First-principles data

Within r2SCAN on HSE06 geometries, the Mg(Ga)–In(Ga) center in monoclinic gallium sesquioxide (charge +1, spin 1, on the Ga site with 6 O at a mean 2.00 Å and the Ga site with 6 O at a mean 2.00 Å, about C1 symmetry, nucleus: Mg with 6 O at 1.96 to 2.15 Å, part of the defect, 2.15 Å from the atom with the most spin) (remark: the isotropic part lacks core polarization) is found to have an isotropic HFCC of magnesium-25 of 1.93 MHz and a ²⁵Mg axial hyperfine parameter b (A∥ = a + 2b) of 0.09 MHz.
Within r2SCAN ΔSCF on r2SCAN+rVV10 geometries, a surface In atom (bonded to 5 O, and to N of the adsorbate; 1.1 Å below the adsorbate-free surface's top heavy atom) beside the adsorbed product of the step O-Sn(NMe2)3* + H2O → O-Sn(NMe2)2(OH)* + HNMe2 (earlier: Sn(NMe2)4 binds at O-H and loses NMe2 as HNMe2) on OH-terminated bixbyite In2O3(111) with a bridging OH density of 3.4 nm⁻² (adsorbate coverage of 0.56 per nm²) (remark: its lab check passed, but had no case like this; its calibration, in a metal, may not carry over; the product may have lower forms) is found to have an In 3d5/2 core ionization energy (relative to the vacuum level of the surface with no adsorbate, calibrated using one experimental peak) of 448.34 eV.
Within LAK ΔSCF on r2SCAN geometries, the nearest metal to an H on metal at an O vacancy holding one H (charge -1; with two electrons trapped on metals) in amorphous InGaZnO4 (remark: not checked against measurements; a learned potential made the glass; most sites may ionize in a larger cell; some sites include a lasting rearrangement of the glass; most sites are probably less stable than at charge +1) is found to have an In 3d binding energy shift scatter (1σ, 16 sites where the selected atom is In) of 0.28 eV.
An O atom (bonded to 2 Si at 1.60 Å with an angle of 122°; 4.0 Å from the defect's centre; 2.6 Å into the amorphous SiO2 from the interface) at a Si dangling bond (backed by three Si, a centre of the Pb family) with N in place of the Si (charge 0; 1.2 Å into the Si0.75Ge0.25 from the interface) in a stack of SiO2 on Si0.75Ge0.25(110) strained to Si was studied in PBEsol ΔSCF on HSE06 geometries (remark: atoms' shifts narrowly missed their lab check; one small model of the interface), where its O 1s core-electron binding energy shift (ΔCEBE), zeroed at the interior average of the amorphous SiO2 film without the defect equals -0.53 eV, its initial-state part of ΔEB(O 1s) w.r.t. the mean EB of interior sites in amorphous SiO2 with the defect absent equals -0.33 eV and its ΔBE(O 1s), final-state component, w.r.t. avg. BE inside defect-free a-SiO2 equals -0.20 eV.
Within r2SCAN+rVV10, a wurtzite Al0.67Sc0.33N(0001) film sandwiched between Ti-terminated TiN(111) electrodes under short-circuit conditions (8 cation planes thick, ordered alloy with zigzag chains of the rarer cation, rock-salt TiN strained to fit the film, abrupt single-domain model, polarized from bottom to top, with one N vacancy in the outermost layer at the top interface, one per 55 Å², neutral cell, planes counted from the interface that the polarization points away from) (remark: not checked against measurements; the electrode is strained by up to 5.6%) is found to have a local density of states at the Fermi energy in cation plane 7 of 0.0084 per eV per cation and a local density of states at the Fermi energy in cation plane 8 of 0.026 per eV per cation.
Within r2SCAN, a free-standing 1.1 nm thick (110) film of tetragonal Os2Al3 (No. 139) (5 atomic layers thick, [1-10] transport at 300 K, states projected onto atom-centered spheres) is found to have a fraction of the ballistic conductance carried by layer 1 from the top (Al/Os) of 30.0 %, a fraction of the ballistic conductance carried by layer 2 from the top (Al/Os) of 14.2 % and a fraction of the ballistic conductance carried by layer 3 from the top (Al/Os) of 11.7 %.
2H-MoTe2 (space group P63/mmc) doped with 1.6×10²¹ cm⁻³ rhenium occupying 12.5% of the molybdenum sites (bulk layered material, dopants in the neutral charge state, periodically repeated, pristine-host r2SCAN+rVV10 cell, C2v (mm2) point symmetry at the dopant site, without SOC) was studied in LAK on r2SCAN+rVV10 geometries (remark: not checked against measurements; another form is close in energy, and other methods may prefer it), where its theoretical mean in-gap impurity-band position ⟨EIB⟩ − E_VBM (majority spin) equals 0.43 eV, its theoretical lower edge of the spin-up (majority) impurity band in the bandgap relative to EV equals 0.18 eV, its theoretical top of the majority-spin in-gap impurity band relative to the VBM equals 0.53 eV, its majority-spin in-gap impurity band (IB) filling factor equals 100 %, its Re-projected weight of the in-gap impurity band (majority spin) equals 25 % and its percentage of the dopant-induced majority-spin band in the gap residing on the atoms next to rhenium equals 14 %.
Within r2SCAN+rVV10, the C(Zn) defect in tetragonal ordered Mg0.5Zn0.5Se (No. 115) (ordered alloy) (remark: the spin is unsure) is found to have a C local moment for q = -1 (PAW sphere) of 0.42 μ_B and a C local moment for q = -2 (PAW sphere) of 0.79 μ_B.